DFT (PBE) predicts that chalcopyrite copper aluminium diselenide (#122) (-1.5% (001) biaxial strain) has an E_strain of 2.645 meV/atom and an avg. in-plane stress (+ = tension) of -1.185 GPa. PET-MAD-S 1.6 (machine-learned potential) gives Cu2PbGeS4 (#82) (+1.2% (001) biaxial strain) an E_strain of 0.830 meV/atom and an avg. in-plane stress (+ = tension) of 0.499 GPa. DFT (PBEsol) gives rhombohedral Sb (R-3m) (+0.5% uniaxial strain along [11-20]) an E_strain of 0.087 meV/atom and an applied uniaxial stress (σ > 0 for tension) of 0.294 GPa. PET-OMat-S (machine-learned potential) predicts that LiCo2S2O2 (#8) (+2.4% (001) biaxial strain) has an E_strain of 6.616 meV/atom and an avg. in-plane stress (+ = tension) of 3.339 GPa. DFT (LDA) gives ordered W0.5Mo0.5SSe (#187) (-1% [1-100] uniaxial strain) an E_strain of 1.217 meV/atom and an applied uniaxial stress (σ > 0 for tension) of -2.172 GPa. DFT (PBE) predicts that Pt3PdSi4 (#6) (-2.4% (001) biaxial strain, out-of-plane dimension fixed) (remark: doubtful) has an E_strain of 21.89 meV/atom. MACE-MPA-0 (machine-learned potential) gives Ta4WC5 (#166) (+1.5% (0001) biaxial strain) an E_strain of 9.031 meV/atom and an avg. in-plane stress (+ = tension) of 8.572 GPa. GFN1-xTB (tight binding) predicts that Ti5NbN6 (#164) (+1.5% [1-100] uniaxial strain) has an E_strain of 2.111 meV/atom and an applied uniaxial stress (σ > 0 for tension) of 4.497 GPa. MACE-MPA-0 (machine-learned potential) gives CrFeCN (P3m1) (-0.8% biaxial strain in the (0001) plane) (remark: doubtful) an E_strain of 2.008 meV/atom and an avg. in-plane stress (+ = tension) of -4.450 GPa. PET-OMat-S (machine-learned potential) predicts that PdPtSi2 (#11) (-1.5% [010] uniaxial strain) has an E_strain of 1.274 meV/atom and an applied uniaxial stress (σ > 0 for tension) of -1.716 GPa. PET-MAD-S 1.6 (machine-learned potential) gives a sheet of SnS2 (+0.75% biaxial strain in its plane) an E_strain of 1.336 meV/atom and an average in-plane stress σ_2D (+ tensile, − compressive) of 0.722 N/m. PET-OMat-S (machine-learned potential) predicts that ordered Ga0.2Al0.8As (#160) (-1.2% [0001] uniaxial strain) has an E_strain of 1.223 meV/atom and an applied uniaxial stress (σ > 0 for tension) of -1.419 GPa. CHGNet 0.3.0 (machine-learned potential) gives ordered Hg0.5Zn0.5S0.5Se0.5 (#160) (+1% (0001) biaxial strain) an E_strain of 0.676 meV/atom and an avg. in-plane stress (+ = tension) of 0.362 GPa. MACE-MPA-0 (machine-learned potential) gives Fe3PtNi4 (#123) (-0.5% [001] uniaxial strain) an E_strain of 0.187 meV/atom and an applied uniaxial stress (σ > 0 for tension) of -1.007 GPa. GFN1-xTB (tight binding) gives CSi3 (#156) (+1.2% (0001) biaxial strain) an E_strain of 2.763 meV/atom and an avg. in-plane stress (+ = tension) of 2.491 GPa. DFT (PBE) predicts that ordered Sn0.5GeSi1.5N4 (#6) (+2.4% (010) biaxial strain) has an E_strain of 15.88 meV/atom and an avg. in-plane stress (+ = tension) of 8.544 GPa. PET-OMat-S (machine-learned potential) gives Pt4Ni2Ge3 (#38) (+1% [001] uniaxial strain) (remark: doubtful: it relaxed to a cell whose proportions differ from the given one's by over 8%) an E_strain of 0.239 meV/atom and an applied uniaxial stress (σ > 0 for tension) of 0.563 GPa. EAM (force field) gives Ag4CuAl5 (P-6m2) (+3.38% shear strain between [11-20] and [0001]) (remark: doubtful: it relaxed to a cell whose proportions differ from the given one's by over 8%) an E_strain of 1.251 meV/atom and a σ_shear of 0.708 GPa. optB88-vdW gives Hg6ZnSeTe6 (#160) (-1% [0001] uniaxial strain) an E_strain of 0.463 meV/atom and an applied uniaxial stress (σ > 0 for tension) of -0.435 GPa. PBE+D3(BJ) gives ordered In0.75Ga0.25Se0.75S0.25 (#156) (+2.4% [11-20] uniaxial strain) an E_strain of 2.872 meV/atom and an applied uniaxial stress (σ > 0 for tension) of 1.398 GPa. SevenNet-l3i5 (machine-learned potential) gives Ba2CoMoO6 (Fm-3m) (+1% biaxial strain in the (001) plane) an E_strain of -0.229 meV/atom and an avg. in-plane stress (+ = tension) of 0.214 GPa. DFT (PBEsol) gives ordered AlSb0.25P0.25As0.5 (#6) (-3% (001) biaxial strain) an E_strain of 21.14 meV/atom and an avg. in-plane stress (+ = tension) of -4.882 GPa. PET-MAD-S 1.6 (machine-learned potential) predicts that TaNb3N4 (Pmm2) (-0.5% biaxial strain in the (001) plane) has an E_strain of 0.882 meV/atom and an avg. in-plane stress (+ = tension) of -2.660 GPa. PET-OMat-S (machine-learned potential) gives a freestanding sheet of molybdenum(IV) sulfide (MoS2) (uniaxially strained by +3% along a shortest lattice vector, transverse dimensions unchanged) an E_strain of 9.433 meV/atom and a 2D uniaxial stress σ (positive in tension) of 3.325 N/m. DFT (LDA) gives trigonal Te (P3121) (+2% uniaxial strain along [11-20]) an E_strain of 1.010 meV/atom and an applied uniaxial stress (σ > 0 for tension) of 0.633 GPa. MACE-MPA-0 (machine-learned potential) gives InGaAlSb3 (P3m1) (+3.6% uniaxial strain along [11-20]) an E_strain of 7.082 meV/atom and an applied uniaxial stress (σ > 0 for tension) of 1.931 GPa. SevenNet-0 (machine-learned potential) gives ordered Hf0.5Ti0.5O2 (#12) (+3% [010] uniaxial strain) an E_strain of 7.758 meV/atom and an applied uniaxial stress (σ > 0 for tension) of 6.392 GPa. rev-vdW-DF2 predicts that AlB5As6 (#6) (+3% (100) biaxial strain) has an E_strain of 22.25 meV/atom and an avg. in-plane stress (+ = tension) of 7.365 GPa. DFT (PBE) predicts that ordered Al0.25In0.25Ga0.5Sb (#6) (+1.6% (001) biaxial strain) has an E_strain of 4.019 meV/atom. PET-OMAD-S (machine-learned potential) predicts that ZrPt3Si3Ge (#6) (+2% (001) biaxial strain, out-of-plane dimension fixed) has an E_strain of 13.78 meV/atom and an avg. in-plane stress (+ = tension) of 6.651 GPa. Tersoff (force field) predicts that GeSi3 (P-4m2) (+3% biaxial strain in the (100) plane, other dimensions held) has an E_strain of 24.32 meV/atom and an avg. in-plane stress (+ = tension) of 5.890 GPa. DFT (PBE) predicts that a freestanding sheet of ordered InTe0.5Se0.25S0.25 (uniaxially strained by +0.75% along a shortest lattice vector) has an E_strain of 0.148 meV/atom and a 2D uniaxial stress σ (positive in tension) of 0.317 N/m.